Simulation summary

Within rMS-RPBEl, Ni2PtZn [I-4m2, tetragonal] is found to have a volume of 12.4 Å³ per atom.
Li2MgSiTe4 [I-42m, tetragonal] was studied in MN12-L, where its computed smallest direct gap equals 1.822 eV.